Simulation summary

Calculations on potassium magnesium cobalt hydride (KMgCoH6) [P312] with r2SCAN meta-GGA yield a Mg quadrupolar coupling constant CQ (absolute value) of 14.6 MHz, a highest Mg NQR frequency of 4.37 MHz, a principal EFG component Vzz at the Co site of 2.19 ×10²¹ V/m², an EFG asymmetry parameter η at the Co site of 0.00, a Co quadrupolar coupling constant CQ (absolute value) of 22.2 MHz and a highest Co NQR frequency of 4.76 MHz.
With r2SCAN meta-GGA, we obtain for vanadium platinum nitride (V2PtN) [P63/mmc] a N quadrupolar coupling constant CQ (absolute value) of 0.029 MHz and a highest N NQR frequency of 0.022 MHz.
With r2SCAN meta-GGA, we obtain for intermetallic ThRu2 [Fd-3m] a Ru quadrupolar coupling constant CQ (absolute value) of 80.3 MHz and a highest Ru NQR frequency of 24.1 MHz.
Calculations on Cs2CoPd3F12 [P-1] with r2SCAN+U yield a Co quadrupolar coupling constant CQ (absolute value) of 86.4 MHz and a highest Co NQR frequency of 17.5 MHz.
With r2SCAN meta-GGA, we obtain for strontium nickel zinc phosphide (Sr2NiZn2P3) [P63/mmc] a Zn quadrupolar coupling constant CQ (absolute value) of 6.34 MHz and a highest Zn NQR frequency of 1.90 MHz.
Calculations on Cs2RuTe3O12 [R-3m] with r2SCAN meta-GGA yield a Ru quadrupolar coupling constant CQ (absolute value) of 171 MHz, a highest Ru NQR frequency of 51.3 MHz, a principal EFG component Vzz at the Te site of -16.9 ×10²¹ V/m² and an EFG asymmetry parameter η at the Te site of 0.20.
With r2SCAN+U, we obtain for Na2Ni(CO3)(SO4) [P21/m] a S quadrupolar coupling constant CQ (absolute value) of 1.72 MHz and a highest S NQR frequency of 0.860 MHz.
With r2SCAN meta-GGA, we obtain for chromium cobalt germanide (CrCoGe) [P63/mmc] a Co quadrupolar coupling constant CQ (absolute value) of 21.5 MHz, a highest Co NQR frequency of 4.60 MHz, a principal EFG component Vzz at the Ge site of 9.34 ×10²¹ V/m², an EFG asymmetry parameter η at the Ge site of 0.00, a Ge quadrupolar coupling constant CQ (absolute value) of 44.3 MHz and a highest Ge NQR frequency of 7.38 MHz.
With r2SCAN meta-GGA, we obtain for Sc4Mg5Zr4 [I4/m] a Zr quadrupolar coupling constant CQ (absolute value) of 20.3 MHz and a highest Zr NQR frequency of 5.62 MHz.
With r2SCAN meta-GGA, we obtain for strontium gold germanide (SrAu11Ge) [C2/m] a Ge quadrupolar coupling constant CQ (absolute value) of 47.9 MHz and a highest Ge NQR frequency of 7.97 MHz.
With r2SCAN+rVV10, we obtain for Cs2SrBr2Cl2 [I4/mmm] a Sr quadrupolar coupling constant CQ (absolute value) of 10.0 MHz, a highest Sr NQR frequency of 1.67 MHz, a principal EFG component Vzz at the Br site of 1.25 ×10²¹ V/m², an EFG asymmetry parameter η at the Br site of 0.00, a Br quadrupolar coupling constant CQ (absolute value) of 9.35 MHz and a highest Br NQR frequency of 4.68 MHz.
Calculations on MnGe2 [I4/mcm] with r2SCAN meta-GGA yield a Ge quadrupolar coupling constant CQ (absolute value) of 58.0 MHz and a highest Ge NQR frequency of 9.66 MHz.
With r2SCAN meta-GGA, we obtain for Sc2HfB6 [P6/mmm] a Hf quadrupolar coupling constant CQ (absolute value) of 730 MHz, a highest Hf NQR frequency of 157 MHz, a principal EFG component Vzz at the B site of 0.38 ×10²¹ V/m², an EFG asymmetry parameter η at the B site of 0.01, a B quadrupolar coupling constant CQ (absolute value) of 0.373 MHz and a highest B NQR frequency of 0.187 MHz.
Calculations on zirconium ruthenium antimonide (Zr5RuSb3) [P63/mcm] with r2SCAN meta-GGA yield a Sb quadrupolar coupling constant CQ (absolute value) of 87.3 MHz and a highest Sb NQR frequency of 23.9 MHz.
With r2SCAN meta-GGA, we obtain for palladium bismuth antimonide (Pd4BiSb) [C2/m] a Sb quadrupolar coupling constant CQ (absolute value) of 104 MHz and a highest Sb NQR frequency of 31.3 MHz.
With r2SCAN meta-GGA, we obtain for Ti2Mn2CoRhSi2 [P-4m2] a Co quadrupolar coupling constant CQ (absolute value) of 5.86 MHz, a highest Co NQR frequency of 1.26 MHz, a principal EFG component Vzz at the Rh site of 1.07 ×10²¹ V/m², an EFG asymmetry parameter η at the Rh site of 0.00, a principal EFG component Vzz at the Si site of 0.29 ×10²¹ V/m² and an EFG asymmetry parameter η at the Si site of 0.93.